Simulation summary

## Σ3 (110) twist grain boundary in bcc Nb
r²SCAN results
d_min(Nb-Nb): 2.81 Å